DFT results

| Crystal | Symmetry | Functional | ε1 at 633 nm | Absorptive part ε2 of the complex permittivity for 633 nm light |
|---|---|---|---|---|
| YbCd2 | #194 | DFT-r2SCAN | -14 | 14 |